With rev-vdW-DF2, we obtain for the band of the rock of NH2 bonded to Mo and N (mixed with the twist of NH2 bonded to Mo and N; bend of NH bonded to two Mo and N; one mode per cell) at the reacting site after the step N2H4 → NHNH2* + H* (N2H4 dissociates at a bond to H) on clean Mo(110) (1.1 nm² per periodic cell) (remark: not checked against measurements; the product may have lower forms) an IR intensity per cell with the field normal to the surface of 0.0 km/mol.
Calculations on the bimolecular gas-phase exchange HfCl4 + SiF4 → HfCl3F + SiClF3 with ωB97X-D3(BJ) yield a length of the newly formed Hf–F bond in the first product of 1.89 Å, a Mayer bond order (MBO) of the newly formed Hf–F bond in the first product of 1.05, a Hirshfeld charge of Hf in the first product of 0.76 e, a Si-Cl bond length in the second product (bond formed by the reaction) of 2.00 Å, a Si–Cl Mayer bond order in the second product (new bond) of 1.28 and a Hirshfeld partial charge q(Si) in the second product of 0.59 e.